## baddeleyite-type HfO$_{2}$, nearest-neighbor Sc$_{\mathrm{Hf}}$–Ti$_{\mathrm{Hf}}$ pair, charge 0, spin 1/2, about C1 symmetry, nucleus: Hf with 7 O at 2.03 to 2.22 Å, 2.15 Å from the atom with the most spin
hybrid DFT (HSE06) results
remark: a lower, rearranged state exists; the isotropic part lacks core polarization
principal ¹⁷⁷Hf hyperfine value (smallest in size): -16.8 MHz
principal ¹⁷⁷Hf hyperfine value (middle in size): -17.7 MHz
principal ¹⁷⁷Hf hyperfine value (largest in size): -19.4 MHz